- FeO5Rb2V (space group P21): DFT-HSE06 cell volume per atom 20 A^3/atom
- O8RbS2Sc (space group R-3): DFT-r2SCAN calculated E_gap 5.2 eV
- Lu3Zn2P3S2 (space group R3m), no spin: r2SCAN+rVV10 density ρ 6.55 g/cm^3, cohesive energy Ec 4.84 eV/atom
- Hf5Sn2Se12 (space group C2/m): r2SCAN+rVV10 cell volume per atom 29 A^3/atom